Simulation summary

Within PBEsol, Ga substituting for Pt (next to 4 Cu and 8 Pt) in WPt6Cu (space group P4/mmm) (1 in 24) is found to have an average DOS within approximately ±0.4 eV of the Fermi level of 0.589 states/eV per atom. Within r2SCAN, aluminum-site silicon (Si<sub>Al</sub>) (next to 6 Al, 2 Cu and 6 Ru) in monoclinic Ru<sub>5</sub>CuAl<sub>6</sub> (space group C2/m, #12) (substitution level 1/12) is found to have an average DOS within approximately ±0.4 eV of the Fermi level of 0.385 states/eV per atom.